Task: estimate the PET-OMat-S (machine-learned potential) result for ordered Cd0.2Hg0.8S (No. 156).
Answer: ΔEf -0.23 eV atom⁻¹

Q: What does SCAN give for cubic elpasolite LaLiCs2Br6 (remark: doubtful: it includes the strain energy of another functional's geometry)?
A: The ΔEf is -2.22 eV atom⁻¹.

Q: What does DFT-PBE give for FeMo4Se8 (No. 216)?
A: The ΔEf is -0.47 eV atom⁻¹.

Task: estimate the PBE+D3 result for ordered Sn0.5Si0.5Se2 (No. 5) (remark: doubtful: it includes the strain energy of another functional's geometry).
Answer: ΔEf -0.27 eV atom⁻¹

Q: What does PBE+U give for Ir6Nd8Gd (No. 148)?
A: The ΔEf is -0.63 eV atom⁻¹.

Task: estimate the DFT-PBEsol result for YSc4BN6 (No. 156).
Answer: ΔEf -1.35 eV atom⁻¹

Task: estimate the DFT-PBE result for BaPd2P2 (P4/mmm).
Answer: ΔEf -0.80 eV atom⁻¹

Q: What does DFT (r2SCAN) give for Y2CN (No. 166)?
A: The ΔEf is -1.02 eV atom⁻¹.